Simulation summary

cubic BN (boron nitride) (F-43m), C–S defect pair (C(N)–S(N)), charge +1, spin 1/2, about Cs symmetry, nucleus: B with 3 N at 1.56 to 1.59 Å and 1 C at 1.57 Å, 1.57 Å from the atom with the most spin, mean of 2 alike; HSE06; quadrupole coupling eQVzz/h of ¹¹B: -1.29 MHz; field-gradient asymmetry η: 0.34; net spin on the atom (in its Voronoi cell): -0.003 electrons; net s spin on the atom (in its PAW sphere): -0.003 electrons; net p spin on the atom (in its PAW sphere): -0.008 electrons